Computed values

clean Si(001)-(2×1) surface, band of the symmetric Si-H stretch of SiH2 bonded to Si (one mode per cell) at the reacting site after the step Si2H6(g) → Si2H5* + H* (at the two atoms of one dimer (bare Si and bare Si)), 2.4 nm² cell; GGA-PBEsol (remark: the product may have lower forms); average bond length for the stretching mode 1.504 Å
(101) surface of α-cristobalite SiO2 with 4.9 Q³ silanols/nm², band of the symmetric C-H stretch of CH2 bonded to two C (mixed with the symmetric C-H stretch of CH3 bonded to C; one mode per cell) at the reacting site after the step O-H* + Si(nPr)Cl3 → O-Si(nPr)Cl2* + HCl, 1.6 nm² cell; r2SCAN+rVV10 (remark: the product may have lower forms); average bond length for the stretching mode 1.096 Å; Cartesian harmonic force constant k coupling the two atoms along their bond 29.1 eV/Å²; proportion of the band due to the named motion 67 %